DFT-r2SCAN run on AgZnF5 [P-1] finished: conduction-band effective mass at 14° to the b direction = 0.91 m_0, m_e* at 10° from a = 3.1 m_0, electron mass 10° off the ab-plane normal = 17 m_0
r2SCAN+rVV10 run on triclinic C20H10O4 [P-1, triclinic] finished: m_e* at 7° from [1−10] = 2.7 m_0, m_e* at 6° from [110] = 11 m_0, electron mass 6° off the ab-plane normal = 32 m_0
DFT-r2SCAN run on trigonal Fr3K(SeO3)2 [P-3m1, trigonal] finished: in-plane (ab) electron effective mass = 3.2 m_0, electron mass parallel to the c-axis = 2.8 m_0
r2SCAN+rVV10 run on monoclinic K3LiNp2Te6 [C2/m, monoclinic] finished: electron mass parallel to the a-axis = 44 m_0